Formula  System  Method  Remark  Electron affinity χ [eV]
ZrS₂ (zirconium disulphide)  freestanding sheet, both in-plane lattice constants changed by -1.5%  DFT-PBEsol  -  5.94
PbSe  sheet, -2% biaxial strain in its plane  DFT (LDA)  -  3.40
KBiCl4  sheet  DFT-PBEsol  -  4.71
InTe  sheet  RPBE  -  4.14
CaH₂O₂  freestanding sheet  DFT-PBE  -  1.22
AlN (aluminium nitride)  freestanding sheet  HSE06@PBE  -  2.18
SnSe (stannous selenide)  freestanding sheet, both in-plane lattice constants changed by -2%  DFT-PBEsol  -  3.34
MoO₁₀V₂W  freestanding sheet, both in-plane lattice constants changed by -0.5%  rev-vdW-DF2  -  5.70
ReS₂Se₂V  freestanding sheet, in the MoReS₂Se₂ lattice  rSCAN  doubtful  4.81
ZnI₂ (zinc(II) iodide)  freestanding sheet  PBEsol+D3(BJ)+SOC  -  3.02
W2Se3Te  sheet, +1% biaxial strain in its plane  DFT-PBE  doubtful  3.90
Bi₂MnS₄  freestanding sheet  DFT-PBE  -  4.60
SnGeBi4Te8  sheet  DFT-PBE  -  3.54
Pt₂SSe₃  freestanding sheet  DFT-PBE  doubtful  4.21
Pb₂SSe  freestanding sheet, uniaxial ε = +2% along the shortest lattice translation  vdW-DF-cx  doubtful  3.31
SSb₂Te₂  freestanding sheet, both in-plane lattice constants changed by -2.4%  DFT-r2SCAN  -  4.00